Calculated properties

formula, space group, method, remark, E_f [eV atom⁻¹]
orthorhombic In₂CuLa, "Cmcm, no. 63", r2SCAN+SOC, -, -0.46
monoclinic MnCo₄AgTe₅Se₃, "Cm, no. 8", MACE-MPA-0 (machine-learned potential), -, -0.22
triclinic NbTa₃Ru₄C₆, "P1, no. 1", PET-OMat-S (machine-learned potential), -, -0.10
orthorhombic Cu₅AuPt₆, "Immm, no. 71", GGA-PBEsol, -, -0.08
tetragonal AlB₂P₂As, "I4̄m2, no. 119", HSE, doubtful: it includes the strain energy of another functional's geometry, -0.26
W3Mo3Al2, R32, optPBE-vdW, doubtful: it includes the strain energy of another functional's geometry, -0.14
triclinic Co₆W₃Ta, "P1, no. 1", HSE, doubtful: it includes the strain energy of another functional's geometry, 0.50
In2Al5P2As5, R3m, GGA-PBEsol, -, -0.37
L12 Pt₃Cr, "Pm3̄m, no. 221", AM05, doubtful: it includes the strain energy of another functional's geometry, -0.23
MoPt2-type Pt₂W, -, OFR2, doubtful: it includes the strain energy of another functional's geometry, -0.35
monoclinic Ni₄Hf₈As₃P, "Cm, no. 8", OFR2, doubtful: it includes the strain energy of another functional's geometry, -0.88
trigonal Rb₃Te₂Se, "P3, no. 143", revTPSS, doubtful: it includes the strain energy of another functional's geometry, -0.94